Simulation summary

When the reaction C3H9Si* + HNMe2 → C5H15NSi + H* (HNMe2 = dimethylamine) at a full inhibitor layer of (dimethylamino)trimethylsilane (bound by SiMe3(NMe2) + H* → SiC3H9* + C2H7N; 0.7 per nm²) on methylated amorphous SiO2 (a model of SiOCH), with 2.8 Si-CH3 and 1.4 OH per nm² (1.45 nm² cell, gas at 10 Pa) is calculated with transition-state theory on HSE06-D3(BJ)//r²SCAN+rVV10 (remark: r2SCAN+rVV10 missed its lab check on layers' densities and losses; one patch of a glass that a learned potential made; the slab may have a lower form), the Arrhenius activation energy for desorption of the gaseous product at 250 °C is 0.72 eV and the log10 of the first-order rate constant for desorption of the gaseous product in s⁻¹ at 250 °C is 11.2.